DFT results

formula  space group  functional  lowest optical phonon at the zone centre (negative if imaginary) [cm⁻¹]
NiRe2O8  P-3m1  rVV10  -36.14